Calculated properties

α-AlF3(01-12) at its fivefold site, ligand transfer F* + AlH(CH3)2 → H* + AlF(CH3)2, which hands H to a top Al atom (originally bonded to 5 F), 1.92 nm² cell
functional: r2SCAN+rVV10
zero-point correction to the adsorption energy before reaction: 0.07 eV
zero-point correction to the reaction energy (from the separated reactants to the separated products): 0.02 eV

a-In-Zn-O (cation ratio In:Zn = 1:2), O atom (bonded to 2 In and 2 Zn; 3.09 Å from the defect) at an O vacancy holding one H (charge -1; as H on metal; the missing O was bonded to 2 In and 2 Zn; nearest metals In at 1.9 Å, Zn at 2.1 Å, Zn at 2.1 Å, In at 2.2 Å and Zn at 3.5 Å)
functional: HSE06 on r2SCAN geometries
remark: such values missed their lab check; a learned potential made the glass; it may ionize in a larger cell; metals trap two of the electrons, and in HSE06 such forms are almost never as stable as charge +1
quadrupole coupling C_Q of ¹⁷O: -3.84 MHz

Li1 Rh3 [Imm2, #44], (100) single crystal, in-plane transport perpendicular to [001], fully diffuse surface scattering (p = 0)
functional: r2SCAN + a Boltzmann size-effect model
remark: not checked against measurements; its bulk resistivity comes from a calculation that missed its lab check
square-wire resistivity at 295 K (5 nm wide): 34.8 μΩ cm
square-wire resistivity at 295 K (10 nm wide): 26.8 μΩ cm
square-wire resistivity at 295 K (20 nm wide): 22.6 μΩ cm

Zr atom occupying an Nb site in amorphous Ni60Nb40, averaged over sites
functional: PBEsol on r2SCAN geometries
remark: the same calculation in r2SCAN missed its lab check; a learned potential made the glass; only 2 sites gave a value; sites were chosen for an easy hop of the host's atom
activation energy of the vacancy hop relative to Nb's own (barrier difference less binding): -0.62 eV

amorphous Ga-Zn oxide (Ga:Zn = 1:5), Zn atom (bonded to 4 O; 3.61 Å from the defect) at an O vacancy holding two H (charge +2; as one H on metal and a hydroxyl; the missing O was bonded to 1 Ga and 3 Zn; nearest metals Ga at 1.7 Å, Zn at 2.1 Å, Zn at 2.1 Å, Zn at 2.3 Å and Zn at 3.4 Å)
functional: r2SCAN
remark: such values missed their lab check; a learned potential made the glass
quadrupole coupling C_Q of ⁶⁷Zn: 24.4 MHz
field-gradient asymmetry η: 0.31

heavily tin-doped GaAs (F-43m, 1.4×10²¹ dopant atoms/cm³ on 6.25% of the arsenic sites), periodically repeated neutral dopants, lattice constants fixed at the undoped r2SCAN values
functional: r2SCAN
remark: not checked against measurements
change from spin-orbit coupling in the Fermi level's depth in the band (undoped host with as many holes in rigid bands): 0.102 eV

2H-stacked MoS2 (P63/mmc) in which bromine substitutes for 2.08% of the sulfur atoms (impurity density 7.7×10²⁰ cm⁻³), bulk layered, fixed cell of the undoped crystal (r2SCAN+rVV10), periodic neutral dopants, 3m site, SOC excluded
functional: LAK on r2SCAN+rVV10 geometries
remark: not checked against measurements; another form is close in energy, and other methods may prefer it
shift on doping of the lowest level into which the conduction band edge splits (majority spin): -0.328 eV
spectral weight of the lowest level into which the conduction band edge splits (majority spin): 18 %
shift on doping of the second-lowest level into which the conduction band edge splits (majority spin): -0.060 eV
spectral weight of the second-lowest level into which the conduction band edge splits (majority spin): 45 %
shift on doping of the third-lowest level into which the conduction band edge splits (majority spin): 0.024 eV
spectral weight of the third-lowest level into which the conduction band edge splits (majority spin): 31 %

hexagonal wurtzite Al0.75Sc0.25N with 8.33% anion-site As doping, zero stress, one Al36Sc12N44As4 SQS supercell, coherent switching path through the planar layered-hexagonal structure
functional: PBEsol
remark: not checked against measurements
switching barrier: 191.5 meV per formula unit
energy of the reversed state relative to the start, with the dopants left in place: 30.7 meV per formula unit
spontaneous polarization (half the charge switched along c): 102.8 μC/cm²

4H-SiC, pair made of Si-site vanadium and a C interstitial, 4H polytype, charge 0, spin 1/2, on the quasi-cubic site of Si, about Cs symmetry, nucleus: Si with 4 C at 1.85 to 1.89 Å, 3.33 Å from the atom with the most spin, mean of 2 alike
functional: PBEsol on HSE06 geometries
net spin on the atom (in its Voronoi cell): 0.039 electrons

bare α-quartz SiO2(0001), closed by siloxane bridges, reaction ZrCp(NMe2)3 → Zr(C5H5)(NMe2)2* + NMe2* (dissociative adsorption), 1.44 nm² cell
functional: HSE06-D3(BJ)//r2SCAN+rVV10 with a ωB97M-V cluster correction
remark: r2SCAN+rVV10 missed its lab check on barriers; another bond may react more easily; may be largely strain; the saddle may be that of another motion
reverse barrier (from an intermediate): 0.06 eV

wurtzite AlN, pair made of Al-site Ge and a N vacancy defect, charge +1, spin 1/2, about Cs symmetry, nucleus: Al with 3 N at 1.86 to 1.87 Å, 3.14 Å from the atom with the most spin
functional: HSE06
remark: the isotropic part lacks core polarization
isotropic ²⁷Al hyperfine coupling a: 69.4 MHz
axial ²⁷Al hyperfine coupling b (A∥ = a + 2b): 8.69 MHz

interstitial H near the interface of SiO2 on 4H-SiC(11-20), 2.2 Å into the amorphous SiO2 from interface 1, bonded to 1 O at charge +1, bonded to 1 O at charge -1
functional: HSE06
remark: one site in one model; a metastable level; the defect moves or rebonds away from this site; the H stays a proton, with its electrons on the stack's own atoms; its depth differs with its charge; this method missed its lab check; includes rebonding
vertical level above valence band of 4H-SiC (charge -1 to 0): 0.94 eV
relaxation energy after the vertical transition (charge -1 to 0): 1.11 eV
mass-weighted displacement ΔQ between the charge states (0/-1): 3.7 amu^½ Å